Computed values

At the HSE06 on r2SCAN geometries level, a Ga atom (with a share of the trapped electrons; neighbours O at 1.86, 1.87 and 1.89 Å; nearest metal Zn at 2.50 Å; 1.62 Å from the defect) at an O vacancy (charge 0; the missing O was bonded to 2 In, 1 Ga and 1 Zn; nearest metals Zn at 1.5 Å, Ga at 1.6 Å, In at 2.3 Å, In at 2.6 Å and Zn at 3.8 Å) in a-InGaZnO₄ (low density, 5.53 g/cc) (remark: such values missed their lab check; a learned potential made the glass; the sign means little, as η is near 1) shows a quadrupole coupling C_Q of ⁷¹Ga of -3.8 MHz and a field-gradient asymmetry η of 0.86.